Calculated properties

hexagonal close-packed ruthenium | optB86b-vdW | elastic-constant Debye temperature T<sub>D</sub> 566.6 K [experiment: Debye temperature 600 K (0 K)]